Simulation summary

compound  space group  case  functional  remark  activation energy for Ir-vacancy-mediated diffusion at equilibrium under Ir-rich conditions, referenced to the most stable site [eV]  activation energy for Ir-vacancy-mediated diffusion at equilibrium under O-rich conditions, referenced to the most stable site [eV]
IrO₂  P4₂/mnm  Cu impurity, chemical potentials bounded by the elemental phases or spontaneous vacancy formation, competing compounds not considered  optB86b-vdW on r2SCAN geometries  the same calculation in r2SCAN missed its lab check; a structure wasn't relaxed in its final electronic state; this route is in doubt  7.42  4.58